Calculations on the gas-phase reaction Hf(NHMe)(OMe)3 → HfH(OMe)3 + HN=CH2 with ωB97M(2)//PBE0-D3(BJ) (remark: not checked against measurements) yield a reaction enthalpy at 298 K of 194.2 kJ/mol. With r²SCAN molecular dynamics, we obtain for one impact of a neutral 8 eV He atom on clean W(100) (incident along the normal, on a line that passes 1.08 Å from W at the top and 1.44 Å from W 1.5 Å below the top, slab at 0 K, depths below the host's highest atom, negative above it) (remark: one trajectory, not a mean) a gain in potential energy (at 23.5 fs) of 3.67 eV, a gain in potential energy (at 34.1 fs) of 3.94 eV, a gain in potential energy (at 38.4 fs) of 1.24 eV, a gain in potential energy (at 42 fs) of 0.48 eV, a gain in potential energy (at 49 fs) of 0.21 eV and a gain in potential energy (at 91.3 fs) of 0.43 eV. Calculations on Sn incorporated on the W sublattice in 2H-tungsten diselenide with DD-RSH-CAM (remark: a charge may not be stable) yield a highest stable charge of 1 e. With r2SCAN, we obtain for an O atom (neighbours Ga at 1.82 Å (which has 3 O), Zn at 1.95 Å (4 O), In at 2.18 Å (6 O); 2.9 Å from the defect) at interstitial H (charge -1; as H on metal; nearest metals Ga at 1.6 Å, Ga at 2.3 Å, In at 2.5 Å, Ga at 3.0 Å and Ga at 3.2 Å) in a-InGaZnO4 (cooling rate 270 K/ps) (remark: such values missed their lab check; a learned potential made the glass; usually not the lowest form at this charge) a quadrupole coupling C_Q of ¹⁷O of 6.15 MHz and a field-gradient asymmetry η of 0.28. Calculations on an In atom (bonded to 6 O; 3.47 Å from the defect) at an O vacancy holding one H (charge -1; as H on metal; the missing O was bonded to 3 In and 1 Zn; nearest metals In at 1.7 Å, In at 2.0 Å, In at 2.3 Å, In at 3.5 Å and In at 3.9 Å) in amorphous In-Ga-Zn oxide (In:Ga:Zn = 10:1:1) with HSE06 on r²SCAN geometries (remark: such values missed their lab check, which had only other elements; a learned potential made the glass; it may ionize in a larger cell; metals trap two of the electrons, and in HSE06 such forms are almost never as stable as charge +1; the sign means little, as η is near 1) yield a quadrupole coupling C_Q of ¹¹⁵In of 248 MHz. With RPBE + transition-state theory with r²SCAN vibrations, we obtain for a vacancy on the Al sublattice in cubic Al3Li in Pm-3m, no. 221 (remark: the same calculation in r2SCAN missed its lab check on diffusion in compounds; its lowest form is Li vacancy plus Li on Al's site) a log10 of the defect's own diffusion coefficient in cm²/s at 300 °C of -8.6. Calculations on O-vacancy defect near the interface between HfO2 and GaN(0001) (2.5 Å into the amorphous HfO2 from interface 1, the Ga face, (0001), of GaN against HfO2, at a site bonded to 3 Hf) with HSE06 (remark: one site in one model) yield a net spin moment (charge state +1) of 1 μB, a shortest distance across the vacancy, Hf-Hf (charge state +1) of 3.32 Å and a largest Hirshfeld spin of one atom, on Hf (charge state +1) of 0.36 μB. Calculations on NaAuIn2 in Cmcm (r2SCAN structure, axes a < c < b) with HSE06 + Boltzmann transport with a constant relaxation time (remark: the same calculation in r2SCAN missed its lab check on Hall coefficients for a constant mean free path; the mean Hall coefficient's sign depends on the scattering that is assumed) yield an ordinary weak-field Hall coefficient at 295 K (negative if electron-like) (field along a) of -2.14 ×10⁻¹⁰ m³/C, an ordinary weak-field Hall coefficient at 295 K (negative if electron-like) (field along b) of -0.661 ×10⁻¹⁰ m³/C, an ordinary weak-field Hall coefficient at 295 K (negative if electron-like) (field along c) of 2.38 ×10⁻¹⁰ m³/C and an ordinary weak-field Hall coefficient at 295 K (negative if electron-like) (averaged over directions) of -0.143 ×10⁻¹⁰ m³/C. With ωB97M-V//ωB97X-D3(BJ), we obtain for TeH(CF3) → Te(CF3) + H (gas phase) (remark: not checked against measurements) a bond dissociation energy at 0 K of 2.71 eV. With r²SCAN+rVV10, we obtain for the reaction AcOH → OAc* + H* (by O-H scission; AcOH = acetic acid) on clean Co(0001) (0.84 nm² cell) a Bader charge of the reacting H atom at the transition state of 0.15 e. With PBEsol, we obtain for the Σ3 [1-10] (55-4)/(-1-18) asymmetrical tilt grain boundary in bcc tantalum (remark: the same calculation in r2SCAN missed its lab check) a grain boundary energy of 0.736 J/m². Calculations on CH2CHCH(CH2)O* → CH2CHCHCH2* + O* on Ir(111) with rev-vdW-DF2 (remark: not checked against measurements) yield a reaction energy (each species adsorbed separately) of -0.40 eV.